r2SCAN+rVV10 predicts that AgBi$_2$S$_4$ (space group #227) has an interband ε$_2$ at 3 eV of 10 and an interband ε$_2$ at 5 eV of 11.
r2SCAN predicts that ScAu (space group Pnma) has an interband ε$_2$ at 3 eV of 11 and an interband ε$_2$ at 5 eV of 7.1.
r2SCAN predicts that Y$_3$RhPt$_2$ZnIn$_2$ (space group #38) has an interband ε$_2$ at 0.5 eV of 83, an interband ε$_2$ at 0.75 eV of 49, an interband ε$_2$ at 1 eV of 31, an interband ε$_2$ at 1.25 eV of 22, an interband ε$_2$ at 1.5 eV of 16 and an interband ε$_2$ at 2 eV of 12.
r2SCAN+rVV10 gives RbInTe (space group #63) an interband ε$_2$ at 0.5 eV of 7.4, an interband ε$_2$ at 0.75 eV of 5.8, an interband ε$_2$ at 1 eV of 11, an interband ε$_2$ at 1.25 eV of 3.2, an interband ε$_2$ at 1.5 eV of 1.3 and an interband ε$_2$ at 2 eV of 0.95.
r2SCAN gives InGa3 (space group P63/mmc) an interband ε$_2$ at 0.5 eV of 194, an interband ε$_2$ at 0.75 eV of 156, an interband ε$_2$ at 1 eV of 78, an interband ε$_2$ at 1.25 eV of 45, an interband ε$_2$ at 1.5 eV of 34 and an interband ε$_2$ at 2 eV of 13.
r2SCAN gives Y2ScP2 (space group P4/mbm) an interband ε$_2$ at 0.5 eV of 15, an interband ε$_2$ at 0.75 eV of 6.9, an interband ε$_2$ at 1 eV of 14, an interband ε$_2$ at 1.25 eV of 15, an interband ε$_2$ at 1.5 eV of 8.0 and an interband ε$_2$ at 2 eV of 11.
r2SCAN predicts that ScHfSi$_2$ (space group #38) has an interband ε$_2$ at 0.5 eV of 32, an interband ε$_2$ at 0.75 eV of 29, an interband ε$_2$ at 1 eV of 24, an interband ε$_2$ at 1.25 eV of 23, an interband ε$_2$ at 1.5 eV of 20 and an interband ε$_2$ at 2 eV of 17.
r2SCAN gives Sc$_3$Zn$_2$Al$_4$ (space group #12) an interband ε$_2$ at 0.5 eV of 38, an interband ε$_2$ at 0.75 eV of 31, an interband ε$_2$ at 1 eV of 25, an interband ε$_2$ at 1.25 eV of 23, an interband ε$_2$ at 1.5 eV of 21 and an interband ε$_2$ at 2 eV of 16.
r2SCAN gives La$_2$Pd$_4$Ge$_3$P (space group #115) an interband ε$_2$ at 3 eV of 7.7 and an interband ε$_2$ at 5 eV of 7.6.
r2SCAN+rVV10 gives GaNb$_2$Te$_4$ (space group #12) an interband ε$_2$ at 3 eV of 16 and an interband ε$_2$ at 5 eV of 12.
r2SCAN predicts that LaAgSi$_2$ (space group #11) has an interband ε$_2$ at 0.5 eV of 36, an interband ε$_2$ at 0.75 eV of 31, an interband ε$_2$ at 1 eV of 26, an interband ε$_2$ at 1.25 eV of 25, an interband ε$_2$ at 1.5 eV of 24 and an interband ε$_2$ at 2 eV of 22.
r2SCAN gives D023-vanadium trialuminide an interband ε$_2$ at 3 eV of 17 and an interband ε$_2$ at 5 eV of 17.